Calculated properties

When an O atom (neighbours Ga at 1.83 Å (which has 5 O), Zn at 2.03 Å (4 O), In at 2.14 Å (6 O), In at 2.25 Å (5 O); 3.19 Å from the defect) at an O vacancy (charge 0; the missing O was bonded to 2 In and 1 Ga; nearest metals Ga at 1.6 Å, In at 1.8 Å, In at 2.4 Å, Ga at 3.3 Å and Zn at 3.4 Å) in amorphous InGaZnO$_{4}$ generated with a cooling rate of 3 K/ps (1 eV broadening, energy scale calibrated to ZnO's measured peak) is calculated with r2SCAN with a full core hole (remark: not checked against measurements; a learned potential made the glass), the absolute height of the 1st of 2 peaks in the oxygen K-edge absorption spectrum is 1.22 Mb and the cross section at the 2nd of 2 maxima in the O K-edge NEXAFS is 0.70 Mb.